Task: estimate the vdW-DF-C09 result for Sr4AgCuO8 (space group C2/m, No. 12) (under biaxial strain of -3% in the (001) plane) (remark: doubtful).
Answer: density of states within about 0.4 eV of the Fermi energy 0.338 states/eV per atom